First-principles data

We ran HSE06-D3(BJ)//r²SCAN+rVV10 on the reaction HfCl4 → HfCl3* + Cl* (dissociative adsorption) on bare α-quartz SiO2(0001), closed by siloxane bridges (slab model with a 1.44 nm² lateral cell) (remark: not checked against measurements) and found that its adsorption energy before reaction, E(adsorbed) − E(separated) is -0.56 eV and its product energy referenced to the separated reactants, at the energetically preferred site found is 2.84 eV. We ran r2SCAN meta-GGA on an O atom (bonded to 1 In, 1 Ga and 2 Zn; 3.37 Å from the defect) at an O vacancy holding one H (charge -1; as H on metal; the missing O was bonded to 1 In, 1 Ga and 2 Zn; nearest metals Zn at 1.7 Å, Zn at 1.8 Å, Ga at 1.8 Å, In at 2.6 Å and Zn at 3.3 Å) in InGaZnO4 quenched into the amorphous state at 270 K ps⁻¹ (remark: such values missed their lab check; a learned potential made the glass; it may ionize in a larger cell; metals trap two of the electrons, and in HSE06 such forms are almost never as stable as charge +1) and found that its ¹⁷O quadrupole coupling C_Q (eQV_zz/h) is 3.33 MHz and its EFG asymmetry parameter η is 0.44. When PH3 at the CH3-terminated Si(111) surface, one CH3 per topmost Si (non-dissociative adsorption, θ = 0.87 nm⁻²) is calculated with r²SCAN+rVV10 (remark: not checked against measurements), the adsorbate binding energy E_b (more negative = stronger binding) is -0.14 eV. When CH3CH2CH2 adsorbed on the Mo(111) surface is calculated with optB88-vdW//rev-vdW-DF2 (remark: the same calculation in rev-vdW-DF2 missed its lab check), the formation energy referenced to gas-phase CH4 and H2 is 1.15 eV. When CNC(CH2)NC adsorbed on the Ru(0001) surface is calculated with RPBE//rev-vdW-DF2 (remark: the same calculation in rev-vdW-DF2 missed its lab check), the E_form (ref. CH4(g), NH3(g), H2(g)) is 7.41 eV. When a slab model of the orthorhombic Pca21 HfO2 (001) surface (free-standing, 4 cation layers) (c as the polar axis, unpassivated, surface polarity assigned as cleaved) is calculated with r²SCAN+rVV10 (remark: not checked against measurements; the film left that phase as it relaxed, and what it became depends on the search), the excess stress per surface in the direction of the 5.01 Å cell edge (positive values tensile) is 4.25 N/m, the half the slab's total excess 2D stress perpendicular to the 5.01 Å lattice vector (tensile positive) is 5.52 N/m and the absolute off-diagonal in-plane component of the excess stress tensor per face, with one axis along the 5.01 Å cell edge is 5.12 N/m. When Ge-doped 3C-SiC (F-43m) with 3.7% of the Si sites substituted (1.8×10²¹ cm⁻³) (neutral dopants in a periodic supercell, undoped r2SCAN lattice parameters, without SOC) is calculated with LAK on r²SCAN geometries (remark: not checked against measurements), the CB group velocity divided by that of the pristine host, corrected for supercell folding and taken at the level one electron per impurity atom would reach is 1, the unfolded conduction-band spectral weight at the Fermi level expected for one electron per dopant is 99 %, the Ge contribution to the conduction band at the energy reached by filling it with one electron per dopant is 2.7 % and the contribution of the replaced host atom to the conduction band before doping, at the Fermi level for one electron per dopant is 2.6 %. When the As + Kr system (two neutral atoms in free space) (lowest-energy state found, with respect to the isolated atoms) is calculated with scalar-relativistic MP2 (remark: not checked against measurements), the energy relative to the separated atoms at R = 1.2 Å is 68.03 eV, the energy relative to the separated atoms at R = 1.3 Å is 46.32 eV, the energy relative to the separated atoms at R = 1.4 Å is 31.62 eV, the energy relative to the separated atoms at R = 1.5 Å is 21.70 eV, the energy relative to the separated atoms at R = 1.6 Å is 15.01 eV and the energy relative to the separated atoms at R = 1.8 Å is 7.511 eV.